Calculated properties

compound, space group, system, theory, lowest optical phonon at the zone centre (negative if imaginary) [cm⁻¹]
IrTiTa2O8, Imm2, -, PET-OMat-S (machine-learned potential), 100.5
HgMgS2, P-4m2, -, PET-OMat-S (machine-learned potential), 54.36
TaSbSe5, I4mm, -, MACE-MPA-0 (machine-learned potential), -40.26
Fe2Th, Fd-3m, -, DFT-PBEsol, 110.0
In2MgGeO6, P-6m2, -, MACE-MPA-0 (machine-learned potential), 65.18
Hf6CN5, C2/m, -, PET-OMAD-S (machine-learned potential), 117.5
SnS, -, "sheet, +0.8% uniaxial strain along a shortest lattice vector", DFT (LDA), 48.57
CuPt-ordered In2PAs, -, -, DFT (LDA), 46.71